Computed values

PmS₂ (space group P2₁/c, no. 14) / Boltzmann equation in the hybrid HSE06 / share of the lattice thermal conductivity that is tunnelling between modes at 300 K by the Boltzmann equation in HSE06: 5.58 % / ratio of the best direction's lattice thermal conductivity to the worst's at 300 K by the Boltzmann equation in HSE06: 1.17 / lattice thermal conductivity in its worst direction at 300 K by the Boltzmann equation in HSE06: 2.65 W/(m K) / mean width of the phonons, as a share of their frequency, at 300 K by the Boltzmann equation in HSE06: 1.80 % / mean lattice thermal conductivity in HSE06 at 300 K: 2.9 W/(m K)
HgGa₄P₄Se (space group R3m, no. 160) / Boltzmann equation in the hybrid HSE06 / share of the lattice thermal conductivity that is tunnelling between modes at 300 K by the Boltzmann equation in HSE06: 1.67 % / ratio of the best direction's lattice thermal conductivity to the worst's at 300 K by the Boltzmann equation in HSE06: 4.74 / lattice thermal conductivity in its worst direction at 300 K by the Boltzmann equation in HSE06: 1.67 W/(m K) / mean width of the phonons, as a share of their frequency, at 300 K by the Boltzmann equation in HSE06: 2.10 % / mean lattice thermal conductivity in HSE06 at 300 K: 5.85 W/(m K)
Ga₂Te₃ (space group Cc, no. 9) / Boltzmann equation in the hybrid HSE06 / share of the lattice thermal conductivity that is tunnelling between modes at 300 K by the Boltzmann equation in HSE06: 1.97 % / ratio of the lattice thermal conductivity in HSE06 at 300 K in the best direction to that in the worst: 1.45 / lattice thermal conductivity in HSE06 at 300 K in the worst direction: 2.45 W/(m K) / mean width of the phonons, as a share of their frequency, in HSE06 at 300 K: 1.2 % / mean lattice thermal conductivity at 300 K by the Boltzmann equation in HSE06: 2.97 W/(m K) [measured: Ga2Te3 (defect zinc-blende, F-43m): thermal conductivity = 0.5 W/(m K) (polycrystal, approximate, sintered pellet with in-plane vacancies, nearly temperature independent)]
Ba₂ZnSb₂ (space group Ibam, no. 72) / Boltzmann equation in the hybrid HSE06 / share of the lattice thermal conductivity that is tunnelling between modes at 300 K by the Boltzmann equation in HSE06: 7.37 % / ratio of the best direction's lattice thermal conductivity to the worst's at 300 K by the Boltzmann equation in HSE06: 1.39 / lattice thermal conductivity in its worst direction at 300 K by the Boltzmann equation in HSE06: 1.12 W/(m K) / mean width of the phonons, as a share of their frequency, at 300 K by the Boltzmann equation in HSE06: 2.00 % / mean lattice thermal conductivity at 300 K by the Boltzmann equation in HSE06: 1.34 W/(m K) / mean lattice thermal conductivity in HSE06 at 300 K in grains of 20 nm: 0.714 W/(m K)